r²SCAN+rVV10 predicts that α-silicon nitride-type Si3N4(0001) covered by Rh(111) has an interface distance d_int of 1.76 Å.
r2SCAN predicts that amorphous Zr0.6Si0.4O1.71N0.19 on GaN (remark: a learned potential made the glass) has a mass density of the insulator of 3.962 g/cm^3 and an ion-clamped dielectric constant of the insulator of 3.604.
r²SCAN with HSE06 band edges gives the interface between TaPd3 and GaN(0001) (remark: this method failed its lab check) a Schottky barrier Φn of 0.92 eV and a Schottky barrier Φp of 2.23 eV.
r²SCAN with HSE06 band edges predicts that the interface between Ho and SiGe(100) (remark: 4f levels left out) has a Schottky barrier Φn of 0.29 eV and a Schottky barrier Φp of 0.74 eV.
r²SCAN with HSE06 band edges gives the interface between C49-TiSi2 and diamond(100) (remark: this method failed its lab check) a Schottky barrier Φn of 3.80 eV and a Schottky barrier Φp of 1.50 eV.
r²SCAN with HSE06 band edges gives the interface between W5Si3 and diamond(100) (remark: this method failed its lab check) a Schottky barrier Φn of 4.30 eV and a Schottky barrier Φp of 1.00 eV.
r²SCAN+rVV10 predicts that a film of cubic C(100) on tetragonal Cu2ZnGeSe4(001) has a minimum atom–atom distance between film and substrate of 1.91 Å.
r²SCAN+rVV10 predicts that a film of trigonal Ag2F(01-11) on MgCu2-type HfMo2(110) has a W_sep of 3.62 J m⁻², a minimum atom–atom distance between film and substrate of 2.08 Å and a ΔΦ (Ag2F relative to HfMo2) of 0.74 eV.
r²SCAN+rVV10 with dielectric-dependent hybrid r²SCAN band edges predicts that P-4m2 AlGaAs2(100) [zincblende (110)] on I-42d ZnSiAs2(110) (remark: not checked against measurements) has a hole barrier from AlGaAs2 into ZnSiAs2 of -0.15 eV and an electron barrier from ZnSiAs2 into AlGaAs2 of -0.06 eV.
r2SCAN predicts that amorphous SiO2/largely crystalline HfO2 with an oxide layer of 75% Ag and 25% Be (remark: a learned potential made the glass) has a ΔVth of -0.872 V, an extra thickness of 1.731 Å and a formation energy E_f per cation (crystalline oxide reference) of 0.083 eV.
HSE06 with spin–orbit coupling predicts that Si1−xGex (x = 0.5)/Si, (001) orientation, at the in-plane lattice constant of Si0.75Ge0.25 has an electron barrier from Si0.5Ge0.5 into Si of -0.338 eV, a hole barrier from Si0.5Ge0.5 into Si of 0.397 eV, a theoretical band gap Eg of Si0.5Ge0.5 of 0.902 eV and a theoretical band gap Eg of Si of 0.961 eV. Experiment gives the interface of Si with Si0.5Ge0.5 a conduction band offset of 165 meV, or 0.165 eV (Si0.5Ge0.5's edge is the higher, film, strained superlattice, on Si0.75Ge0.25 buffer, thermally activated vertical transport) and a valence band offset of 240 meV, or 0.24 eV (Si0.5Ge0.5's edge is the higher, film, strained, on Si0.75Ge0.25 buffer, error 60 meV, in situ x-ray photoemission).
r²SCAN+rVV10 predicts that BP(110) covered by In(101) has an interface distance d_int of 2.44 Å.
r2SCAN gives the a-Hf0.6Al0.4O1.8/GaSb interface (remark: a learned potential made the glass; this method failed its lab check) a mass density of the insulator of 6.799 g/cm^3 and an ion-clamped dielectric constant of the insulator of 3.499.
r²SCAN+rVV10 with HSE06 band edges predicts that the cubic FeRh(110)/orthorhombic Sc2Te3(001) contact (remark: this method failed a lab check: a barrier's change between two metals on one substrate) has a Schottky barrier Φn of 0.17 eV and a Schottky barrier Φp of 0.16 eV.
r²SCAN+rVV10 with dielectric-dependent hybrid r²SCAN band edges predicts that the cubic CdS(100)/cubic InAs(100) interface, coincidence cell 4 (remark: this method missed its lab check) has an electron barrier from InAs into CdS of 1.05 eV.
r²SCAN+rVV10 predicts that a Ru(10-10) contact to single-layer ZrS2 (remark: the sheet didn't stay whole) has a work per unit area to rigidly separate the interface of 2.479 J m⁻², a vertical distance between the monolayer and the surface of 1.605 Å, a work function Φ of the contact of 4.840 eV and a ΔE_vac on adding the sheet of 0.493 eV.